Calculated properties

## LaNi2SbN in Cmcm
r2SCAN results
elastic constant (C44): 68.7 GPa
elastic constant (C55): 66.7 GPa
elastic constant (C66): 41.5 GPa

## BaCaSn3 in P42/mmc
r2SCAN results
unscreened plasma energy of free electrons: 3.21 eV
least unscreened plasma energy over polarisations: 2.93 eV
lowest plasmon: 10.57 eV
plasmonic quality −ε1/ε2 at 633 nm: 0.08
sunlight absorbed by an opaque piece: 48 %
daylight through a 10 nm film: 29 %

## Ca5Ag2Sn in I4/mcm
r2SCAN results
resistivity times mean free path along worst axis: 45.4 ×10⁻¹⁶ Ω m²

## La4MgPd15 in P4/mmm
r2SCAN results
formation energy: -0.74 eV/atom

## AlB2-type VB2 in P6/mmm
r2SCAN results
remark: metallic, and in good metals electrons carry most of the heat
electronic thermal conductivity by Wiedemann Franz at 300 K: 91 W/(m K)
bulk over shear modulus: 1.16
longitudinal sound speed: 11.1 km/s
transverse sound speed: 7.03 km/s
mean sound speed: 7.74 km/s
Debye temperature: 1164 K
minimum lattice thermal conductivity: 3.6 W/(m K)
experiment: Debye temperature = 880 K

## Y3IrPd2Al3 in P-62m
r2SCAN results
electrons per atom (filled shells, Y 4d): 2.0
band centre from the Fermi level (filled shells, Y 4d): -2.40 eV
electrons per atom (filled shells, Ir 5d): 8.1
band centre from the Fermi level (filled shells, Ir 5d): -2.90 eV
electrons per atom (filled shells, Pd 4d): 9.3
band centre from the Fermi level (filled shells, Pd 4d): -3.65 eV

## SrAl2Sb2O7 in R32
r2SCAN results
elastic constant (C11): 130 GPa
elastic constant (C12): 63.3 GPa
elastic constant (C13): 27.7 GPa
elastic constant (C33): 101 GPa
elastic constant (C44): 17.5 GPa
elastic constant (C14): 2.5 GPa

## Nb2RuB2 in P4/mbm
r2SCAN results
resistivity times mean free path along worst axis: 14.9 ×10⁻¹⁶ Ω m²

## Y4Rh7As6 in Im-3m
r2SCAN results
mean Bader charge (Y): 1.78 e
mean Bader charge (Rh): -0.53 e
mean Bader charge (As): -0.56 e

## Zr4FeN2 in Cmcm
r2SCAN results
elastic constant (C11): 316 GPa
elastic constant (C12): 103 GPa
elastic constant (C13): 92.8 GPa
elastic constant (C22): 314 GPa
elastic constant (C23): 114 GPa
elastic constant (C33): 319 GPa

## Sr2Zn2Si3 in Cmcm
r2SCAN results
mean Bader basin volume (Sr): 18.6 Å³
mean Bader basin volume (Zn): 17.2 Å³
mean Bader basin volume (Si): 25.4 Å³

## Rb2InPuCl6 in P21/c
r2SCAN+rVV10 results
volume: 32.8 Å³/atom